Computed values

According to PET-MAD-S 1.6 (machine-learned potential), IrZn<sub>8</sub> intermetallic (I4/mmm) has a second-order elastic constant C<sub>44</sub> of 32.33 GPa, a ν<sub>H</sub> of 0.414, a polycrystalline longitudinal elastic wave velocity v<sub>l</sub> of 3.586 km s⁻¹, an aggregate shear-wave velocity V<sub>S</sub> of 1.375 km s⁻¹ and a Debye temperature from elastic wave velocities of 192.9 K.

According to PET-OMat-S (machine-learned potential), MnNiZn<sub>4</sub>Cd<sub>2</sub> intermetallic (P4/mmm) has a second-order elastic constant C<sub>44</sub> of 43.25 GPa, a highest Γ-point phonon frequency of the simulation cell of 208.8 cm^-1, a mixing energy relative to MnNiZn<sub>6</sub> and MnNiCd<sub>6</sub> in the P4/mmm structure of 68.95 meV/atom, a ν<sub>H</sub> of 0.322, a polycrystalline longitudinal elastic wave velocity v<sub>l</sub> of 3.604 km s⁻¹ and an aggregate shear-wave velocity V<sub>S</sub> of 1.848 km s⁻¹.

According to SevenNet-l3i5 (machine-learned potential), indium gallium aluminum nitride (In<sub>2</sub>Ga<sub>3</sub>Al<sub>3</sub>N<sub>8</sub>) (R3m) has a second-order elastic constant C<sub>44</sub> of 85.49 GPa and a ν<sub>H</sub> of 0.317.

At the SevenNet-l3i5 (machine-learned potential) level, gold silver germanide (Au<sub>5</sub>Ag<sub>4</sub>Ge) (P4/mmm) shows a second-order elastic constant C<sub>44</sub> of 14.35 GPa, a ν<sub>H</sub> of 0.439, a polycrystalline longitudinal elastic wave velocity v<sub>l</sub> of 3.045 km s⁻¹, an aggregate shear-wave velocity V<sub>S</sub> of 1.005 km s⁻¹ and a Debye temperature from elastic wave velocities of 129.5 K.